Calculated properties

| crystal | symmetry | functional | magnetic moment [μB per atom] |
|---|---|---|---|
| K2LiCuTe2 | P-6m2 | r2SCAN+rVV10 | 0.00 |
| NaW$_{2}$O$_{6}$ | P$\bar{4}$m2 | DFT (r2SCAN) | 0.11 |
| CuV$_{2}$Se$_{4}$ | Fd$\bar{3}$m | DFT-PBE | 0.43 |
| ZrNbAlC | P$\bar{3}$m1 | DFT (r2SCAN) | 0.00 |
| ThClF$_{3}$ | R$\bar{3}$m | hybrid DFT (HSE06) | 0.00 |
| bromosilane (SiH$_{3}$Br) | Cmc2$_{1}$ | r2SCAN+D4 | 0.00 |
| anatase HfO2 | I41/amd | r2SCANh | 0.00 |
| CsBC$_{2}$O$_{6}$ | C2 | DFT-PBE | 0.00 |
| LiYZr$_{7}$O$_{16}$ | F$\bar{4}$3m | hybrid DFT (HSE06) | 0.00 |
| Cs$_{4}$SrMnTe$_{4}$ | I222 | DFT-PBE | 0.00 |
| Ca$_{2}$Pd$_{4}$InGe | Pmn2$_{1}$ | DFT (r2SCAN) | 0.00 |
| LiC | Immm | DFT (r2SCAN) | 0.00 |
| scheelite-type sodium pertechnetate | I4$_{1}$/a | DFT (r2SCAN) | 0.00 |
| Sc$_{6}$NiSi$_{3}$ | Amm2 | DFT-PBE | 0.00 |
| PbMgF$_{6}$ | R$\bar{3}$ | DFT (r2SCAN) | 0.00 |
| RuPd$_{2}$ | P$\bar{3}$m1 | DFT-PBE | 0.00 |
| PbBiFeS$_{4}$ | Imm2 | DFT (r2SCAN) | 0.00 |
| CaBe$_{2}$GeSi | P4/nmm | DFT-PBE | 0.00 |
| Sn5Ge2As2Te10 | R-3m | r2SCAN+rVV10 | 0.00 |
| Li$_{7}$Si$_{2}$B$_{2}$ | R$\bar{3}$m | DFT-PBE | 0.00 |
| Zr$_{5}$MnAl$_{3}$ | P6$_{3}$/mcm | DFT (r2SCAN) | 0.00 |
| Ac3Bi2Sb | P4/nmm | DFT (r2SCAN) | 0.00 |
| Ca$_{2}$MgTeO$_{6}$ | C2/m | DFT (r2SCAN) | 0.00 |
| BaRh2B2 | I4/mmm | DFT (r2SCAN) | 0.00 |